Simulation summary

r2SCAN+rVV10 gives Ba4Sr2C9 (C2/m, monoclinic) a mean atomic volume of 19.2 A^3/atom.
r2SCANh gives Sr8ZrTi6TeO24 (P-1, triclinic) a mean atomic volume of 12.5 A^3/atom.